At the r2SCAN+U level, the (001) facet of bismuth iron gallium oxide Bi2Fe2Ga2O9 (Pbam) (top layer a half-occupied layer of Bi2O2, then 2 O) shows an E_surf of 0.77 J m⁻².